{"compound": "SrGeF", "space_group": "R-3m, no. 166", "method": "DFT-r2SCAN", "optical dielectric constant": 8.43, "minimum optical phonon frequency at q = 0 [1/cm]": 87, "maximum zone-center phonon frequency with LO-TO splitting [1/cm]": 338, "frequency of the softest polar mode [1/cm]": 89, "zero-frequency birefringence": 0.53}
{"compound": "Na3HO", "space_group": "R3c", "method": "DFT-r2SCAN", "volume [A^3/atom]": 15.7}
{"compound": "Nb", "space_group": "Im-3m", "method": "DFT-r2SCAN", "crystallographic density Dx [g/cm3]": 8.56, "cohesive energy per atom [eV per atom]": 6.41, "density of states at the Fermi level [per eV per atom]": 1.447, "expt.": "density 8.6 g/cm³ (bcc, 293 K), cohesive energy 725.9 kJ/mol (atomisation enthalpy at 298 K)"}
{"compound": "Cs2PtAt6", "space_group": "I4/mmm, no. 139", "method": "HSE06 with spin-orbit coupling", "SOC-included electronic gap at the HSE06 level [eV]": 0.00, "E_inv (HSE06, negative for inverted bands) [eV]": 0.38, "HSE06 topologically non-trivial gap [eV]": 0.00}
{"compound": "Cs2Sn2O3", "space_group": "R-3m, no. 166", "method": "DFT-r2SCAN", "formation energy [eV per atom]": -1.56}
{"compound": "KGaF3", "space_group": "P-31m", "method": "DFT-r2SCAN", "volume [A^3/atom]": 21.6}
{"compound": "CaLa3N", "space_group": "Pm-3m, no. 221", "method": "DFT-r2SCAN", "magnetic moment per atom [μB/atom]": 0.00}
{"compound": "ZnBrCl", "space_group": "Pna2_1, no. 33", "method": "DFT-r2SCAN", "volume [A^3/atom]": 28.3}
{"compound": "PtZnGe", "space_group": "F-43m, no. 216", "method": "DFT-r2SCAN", "relative spread of the superconducting gap Δk across the Fermi surface in r2SCAN [%]": 21, "r2SCAN superconducting coherence length in the clean limit [nm]": 130, "λL (clean limit, r2SCAN) [nm]": 37, "electron–phonon coupling constant times mean square phonon energy in r2SCAN [meV²]": 111, "ωln [meV]": 5.3}
{"compound": "K2Pd3IrTe4", "space_group": "P-4m2, no. 115", "system": "wavelength: 633, thickness: 10", "method": "r²SCAN, from the optical spectrum", "free-carrier plasma frequency ωp [eV]": 3.69}
{"compound": "Pb2CdO2Cl2", "space_group": "C2/m, no. 12", "method": "DFT-HSE06", "computed E_gap [eV]": 3.35}
{"compound": "Na2AuAs", "space_group": "Cmcm, no. 63", "method": "r²SCAN+rVV10", "crystallographic density Dx [g/cm3]": 6.01, "energy above the convex hull of competing phases [meV atom⁻¹]": -80, "cohesive energy per atom [eV per atom]": 2.84}